First-principles data

tetragonal Au$_{3}$InSn$_{2}$ (P4mm), lattice parameters set to Co$_{3}$InSn$_{2}$ values
functional: SCAN+rVV10
DOS within ~0.2 eV of E$_{F}$: 0.278 states/eV per atom

monoclinic ZrTi$_{2}$VC$_{4}$ (C2/m), (001)-plane biaxial strain: -3.6%
functional: DFT (PBEsol)
remark: doubtful: the average over energy may be far from the value at the Fermi level itself, and can even change the other way
DOS within ~0.2 eV of E$_{F}$: 0.281 states/eV per atom

TlSb2 (P6/mmm), on the lattice of TlBi2
functional: PBEsol+SOC
DOS within ~0.2 eV of E$_{F}$: 0.538 states/eV per atom

Ta5Ru (Cmmm)
functional: r2SCAN meta-GGA
DOS within ~0.2 eV of E$_{F}$: 0.779 states/eV per atom

UCoP2 (P4/nmm)
functional: DFT (PBEsol)
DOS within ~0.2 eV of E$_{F}$: 1.632 states/eV per atom
spin polarization near E$_{F}$: 46.40 %
maximum spin magnetic moment on a single atom: 1.151 Bohr magnetons

Sc3TiPd4 (I4/mmm)
functional: r2SCAN meta-GGA
DOS within ~0.2 eV of E$_{F}$: 0.844 states/eV per atom

orthorhombic Ni$_{3}$Ag$_{3}$Ga$_{2}$ (Pmmm)
functional: HSE06 hybrid DFT
DOS within ~0.2 eV of E$_{F}$: 0.239 states/eV per atom
shear modulus (VRH average): 51.66 GPa
Hill-averaged Young's modulus: 137.1 GPa
ν (Hill average): 0.327
v$_{L}$ (polycrystal): 4.598 km s⁻¹
polycrystalline shear wave velocity: 2.331 km s⁻¹

cubic W$_{3}$Ga (Pm$\bar{3}$n)
functional: DFT-LDA
DOS within ~0.2 eV of E$_{F}$: 0.391 states/eV per atom

trigonal K$_{2}$PdNiH$_{6}$ (P$\bar{3}$m1)
functional: DFT (PBEsol)
DOS within ~0.2 eV of E$_{F}$: 0.106 states/eV per atom
shear modulus (VRH average): 15.21 GPa
Hill-averaged Young's modulus: 38.95 GPa
second-order elastic constant C$_{11}$: 39.48 GPa
second-order elastic constant C$_{12}$: 14.33 GPa
second-order elastic constant C$_{13}$: 5.29 GPa

rhombohedral Au$_{2}$Ag$_{3}$ (R$\bar{3}$m)
functional: DFT (PBEsol)
DOS within ~0.2 eV of E$_{F}$: 0.265 states/eV per atom

tetragonal TaAsSe (P4/nmm), lattice parameters set to UAsSe values
functional: mBEEF
DOS within ~0.2 eV of E$_{F}$: 0.728 states/eV per atom

La3In2Ge4 (C2/m)
functional: r2SCAN meta-GGA
DOS within ~0.2 eV of E$_{F}$: 0.431 states/eV per atom

gamma′-NbCo$_{3}$, ε_[001] = +1.6%, uniaxial
functional: LDA+SOC
DOS within ~0.2 eV of E$_{F}$: 1.089 states/eV per atom
mean Fermi speed: 2.486 10⁵ m/s

monoclinic Ag$_{3}$Al$_{5}$ (Cm)
functional: optPBE-vdW
DOS within ~0.2 eV of E$_{F}$: 0.268 states/eV per atom

InAuAs2 (C2/m), +0.8% biaxial strain in the (001) plane
functional: WC
DOS within ~0.2 eV of E$_{F}$: 0.250 states/eV per atom
mean Fermi speed: 8.782 10⁵ m/s

1T''-VTe$_{2}$, (010)-plane biaxial strain: -1%
functional: vdW-DF-cx
DOS within ~0.2 eV of E$_{F}$: 0.560 states/eV per atom

tetragonal TaRhCoCd (I$\bar{4}$m2), lattice parameters set to TaRhCoZn values
functional: BEEF-vdW
DOS within ~0.2 eV of E$_{F}$: 0.400 states/eV per atom
mean Fermi speed: 4.854 10⁵ m/s
maximum spin magnetic moment on a single atom: 0.000 Bohr magnetons

Zn2Sr (Fd-3m)
functional: DFT (PBEsol)
DOS within ~0.2 eV of E$_{F}$: 0.705 states/eV per atom

orthorhombic In$_{3}$AlSn$_{4}$ (Cmmm)
functional: MS-PBEl
DOS within ~0.2 eV of E$_{F}$: 0.499 states/eV per atom

tetragonal RhNiCu$_{3}$Al$_{5}$ (P4mm), (100)-plane biaxial strain: -1%
functional: r2SCAN+SOC
DOS within ~0.2 eV of E$_{F}$: 0.284 states/eV per atom

ScNi2 (Fd-3m), at 2.5 GPa
functional: r2SCAN meta-GGA
DOS within ~0.2 eV of E$_{F}$: 0.658 states/eV per atom

orthorhombic CuInGaTe$_{4}$ (P222)
functional: HSE06 hybrid DFT
DOS within ~0.2 eV of E$_{F}$: 0.437 states/eV per atom

monoclinic CuRhI$_{6}$ (C2/m)
functional: rev-vdW-DF2
DOS within ~0.2 eV of E$_{F}$: 0.736 states/eV per atom

orthorhombic Hf$_{3}$CoO (Cmcm)
functional: r2SCAN+rVV10
DOS within ~0.2 eV of E$_{F}$: 0.455 states/eV per atom